Computed values

Compound	Symmetry	Method	Remark	Electronic thermal conductivity by Wiedemann Franz at 300 K [W/(m K)]	Bulk over shear modulus	Longitudinal sound speed [km/s]	Transverse sound speed [km/s]	Mean sound speed [km/s]	Debye temperature [K]	Minimum lattice thermal conductivity [W/(m K)]
PrRuGe	P4/nmm	DFT (r2SCAN)	metallic, and in good metals electrons carry most of the heat	12	1.92	4.18	2.32	2.58	276	0.63